Calculated properties

* cubic Laves phase YbIr₂, substitutional Ca on the Yb site, site fraction 1/8: OFR2 (remark: doubtful: it includes the strain energy of another functional's geometry) substitutional energy 0.72 eV
* NbWS₃Se [P3m1]: rVV10 DOS within ~0.4 eV of E_F 0.404 states/eV per atom, Voigt–Reuss–Hill shear modulus 28.08 GPa, Hill-averaged Young's modulus 72.14 GPa, elastic constant C11 181.7 GPa, elastic constant C12 54.50 GPa, elastic constant C13 12.80 GPa
* ZrP₂O₆F₂, neutral O vacancy defect in a sheet, simulation box of 33 atoms: r2SCAN+D3(BJ)-ATM (remark: doubtful) conduction band minimum below the vacuum level 3.61 eV
* ScPt₄Al₃ intermetallic [R3̄m], (112̄0) facet, thickness t = 10.7 Å: DFT (r2SCAN) DOS within ~0.2 eV of E_F 0.365 states/eV per atom
* TaGeTe4 [Cmc21], sheet, 1 layer: MS-PBEl calculated E_gap 0.00 eV
* Ag₅Se (silver selenide) [P6̄2m], neutral Se vacancy defect, 36-atom simulation cell, Ag-rich chemical potentials: DFT (PBEsol) (remark: doubtful) ΔE_f 1.09 eV
* Y8Ge3PS4 [R-3m]: HISS DOS within ~0.4 eV of E_F 0.144 states/eV per atom
* LiBaBi [P4/nmm], neutral Ba vacancy, 24-atom cell, from the pure elements: AM05 (remark: doubtful: it includes the strain energy of another functional's geometry) ΔE_f 3.02 eV
* SrScPO [Pmc2₁], substitutional S on the O site, site fraction 1/8: MACE-MPA-0 (machine-learned potential) substitutional energy 3.16 eV
* Ga6P5As [C2]: DFT (PBEsol) cell volume per atom 20.5 Å3/atom
* fluorite-type nickel disilicide: DFT-LDA DOS within ~0.4 eV of E_F 0.290 states/eV per atom
* La₂Co₇PtSi₂ (lanthanum cobalt platinum silicide) [C2/m]: PBEsol+DMFT calculated E_gap 0.00 eV